With rev-vdW-DF2//r²SCAN+rVV10, we obtain for the reaction SiH3* → SiH2* + H* (decomposition of an adsorbed fragment; the group's H moves to a surface Si atom that is three or more bonds from its site, and its Si atom bonds to a surface Si atom that is two bonds from its site) at the two atoms of one dimer (Si-SiH3 and Si-H) on otherwise clean Si(001)-2×1 with an in-plane strain of +1.5% (2.44 nm² surface cell) (remark: r2SCAN+rVV10 missed its lab check on barriers; a bare dimer is flat rather than buckled in some state; a lower path may exist; a spin crossing wasn't calculated; on this stretched face a flat dimer may be lower) an activation barrier of 1.01 eV and a reverse barrier of 1.38 eV.